formula	symmetry	functional	plasma frequency [eV]	rms Fermi velocity [×10⁵ m/s]	resistivity times mean free path [×10⁻¹⁶ Ω m²]	lowest plasma frequency [eV]	highest plasma frequency [eV]	resistivity times mean free path along best axis [×10⁻¹⁶ Ω m²]
ScMgPd₂Al₄	Amm2, #38	r²SCAN	4.65	6.25	15.1	4.14	5.37	11.9
Bi₂Cu₂InO₄Te₂	I4/mmm, #139	r²SCAN+rVV10	2.72	5.49	38.2	0.50	3.31	26.0
SrNiAl₄	Cmcm, #63	r²SCAN	4.81	7.16	16.3	3.42	6.08	10.6
Bi₆GaO₁₂	R3̄, #148	r²SCAN	1.40	1.40	37.6	1.16	1.50	33.9
Sr₃ZnBi	C2/m, #12	r²SCAN+rVV10	1.72	3.78	71.1	0.44	2.63	34.4
SrPtBi	I4₁md, #109	r²SCAN+rVV10	3.37	5.94	26.2	3.08	3.51	23.6
HoNi₄B	P6/mmm, #191	r²SCAN	3.65	4.14	16.0	2.81	4.93	9.17
Mg₅RhCu	Cmcm, #63	r²SCAN	5.37	7.74	13.9	4.44	6.28	10.7